DFT results

CuLi2NiO4 (C2/c, monoclinic) | r²SCAN+U | conduction-band density-of-states effective mass 5.3 m₀ | N_C (300 K) 3.1e+20 cm⁻³ | splitting between the lowest CB and the next like-spin CB 0.01 eV | hole mass 1.7 m₀ | valence band DOS mass 1.9 m₀ | valence band effective density of states N_v at 300 K 6.8e+19 cm⁻³
Zr11VO24 (P1) | r²SCAN+U | stiffness matrix element C45 4.9 GPa | stiffness matrix element C46 2.0 GPa | stiffness matrix element C56 -12.4 GPa
I8Sr3Tl2 (C2/m, monoclinic) | HSE06 | theoretical minimum direct energy gap 4.47 eV | bandgap calculated with spin–orbit coupling (SOC) 3.85 eV | theoretical minimum direct band gap with spin-orbit coupling 3.89 eV
Au2Ga2Y (I4/mmm, tetragonal) | r²SCAN | plasma frequency 6.07 eV | RMS Fermi velocity 8.27 ×10⁵ m/s | bulk resistivity × electron mean free path 12.0 ×10⁻¹⁶ Ω m² | min. plasma freq. 5.78 eV | max. plasma freq. 6.61 eV | resistivity scaling figure of merit ρλ for the best axis 10.3 ×10⁻¹⁶ Ω m²